Computed values

compound & space group & system & functional & remark & result \\
\hline
FePbGe & P4/mbm & - & DFT (PBEsol) & - & volume 17 Å³/atom \\
B2 IrAl & Pm-3m & -0.75% biaxial strain in the (111) plane & SCAN+rVV10 & doubtful & ⟨v$_{F}$⟩ 4.517 10⁵ m/s \\